Calculated properties

formula & system & theory & remark & energy change on desorption of the etch product [eV] \\
\hline
(100) surface of HfF$_4$ & reaction Hf(NH2)* + 3 F* → Hf vacancy + HfF3(NH2)(g) at a top Hf atom (originally bonded to 6 F), 1.52 nm^2 surface supercell & HSE06-D3(BJ)//r²SCAN+rVV10 & not checked against measurements & 3.69 \\
GaF$_3$(01-12) with a single GaF$_3$ unit added & reaction Ga(PMe3)* + 3 F* → GaF3(PMe3)(g) at the added Ga atom (originally bonded to 6 F), 2.01 nm^2 surface supercell & RPBE//r²SCAN+rVV10 & not checked against measurements; a state may be metastable & 1.13 \\
F-covered monoclinic HfO$_2$(-111), 18.3 F atoms/nm² & reaction HfH2* + 2 F* → Hf vacancy + HfH2F2(g) at a top Hf atom (originally bonded to 6 F; already out on the surface, 6.3 Å from its lattice site), for a reconstructed variant of the surface, lateral cell area 1.31 nm² & rev-vdW-DF2//r²SCAN+rVV10 & not checked against measurements; includes a rearrangement of the surface; the surface has many rebuilt forms, and lower ones may exist; the surface is metastable, as it has a lower form & 2.07 \\
β-ZrF$_4$(100) carrying one extra ZrF$_4$ formula unit & reaction Zr(CH3COO)2* + 2 F* → ZrF2(CH3COO)2(g) at the added Zr atom (originally bonded to 6 F), 1.54 nm^2 surface supercell & HSE06-D3(BJ)//r²SCAN+rVV10 & not checked against measurements & 2.80 \\